First-principles data

When tetragonal SrTa2O6 (strontium metatantalate) (#123) is calculated with LDA, the minimum optical phonon frequency ω_min at the Γ point (imaginary modes negative) is 69.03 cm⁻¹.